Compound  Symmetry  Theory  Remark  Computed bandgap [eV]
MgScGaO4  P2/m  HSE06  -  5.0
BaTa₂Se₄  No. 57  r2SCAN  -  0.6
SrCu16Be7SnSi7Te32  Cmm2  HSEsol  -  0.8
TiW₂N₃  No. 155  r2SCAN  -  0.0
CaPbZnGa₂GeO₈  No. 7  HSE06  -  4.9
Rb8Zn4Ge4O15(O2)  P21  HSE06  -  4.4
cubic CuFe2O4  Fd-3m  HSE06  -  1.8
Cs₅Ti₄O₆F₉  No. 194  HSE06  -  4.5
ScAu₂Ga  No. 194  r2SCAN  -  0.0
Ba₃Ge₄Te  No. 140  HSEsol  -  0.8
MgAl₄GeN₆  No. 31  r2SCAN  -  4.2
PdGeTeO₆  No. 149  HSE06  -  3.4
InGa₂O₃N  No. 12  HSE06  -  2.8
Sc₂TeSe₂  No. 166  DD-RSH-CAM with spin-orbit coupling  -  0.9
TaV₂O₆  No. 1  r²SCAN+U  -  1.1
SrLa₂Y₅NiBi₆S₂  No. 160  r²SCAN+rVV10  -  0.0
Cs3Ta2As4O12Cl  P-1  evGW0  -  5.7
In2GaAlAs4  I-4  HSE06  -  1.2
NdAl₃C₃  No. 160  HSE06  4f levels left out  1.0
Cu₆Ga₆Te₅Se₇  No. 1  HSE06 with spin-orbit coupling  -  1.2
Pd₄In₃Sn  No. 146  PBEsol  -  0.0
Bi3IrSi4Te12  R3  HSE06  -  1.3
Li₃In₃GeTe₄Se₄  No. 81  r²SCAN+rVV10  -  2.1
LiAg₂P₃S₉  No. 12  r²SCAN+rVV10  -  1.6
Cd2As2Te  P2221  DD-RSH-CAM with spin-orbit coupling  -  1.4
Sr₃P₂O  No. 167  HSE06  -  2.0
Ca₁₅Zn₄BeO₂₀  No. 1  r²SCANh  -  4.5
SrCuZnGaS4  I-4  HSE06  -  2.2
Zn₂₉PtTe₂₄S₆  No. 5  HSEsol  -  1.0
AlB₃₁N₃₂  No. 215  HSE06  -  5.7
CaGa₂Te₄  No. 82  HSE06  -  2.3
BaPdS₂  No. 141  an optimally tuned hybrid with spin-orbit coupling  -  2.1